Calculated properties

| Formula | Symmetry | Functional | Result |
|---|---|---|---|
| SiGe | R-3m | Tersoff (force field) | elastic constant C44 51.37 GPa |
| SnZrSe3Te | P2_1/m | PBE | density of states within about 0.4 eV of the Fermi level 0.287 states/eV per atom |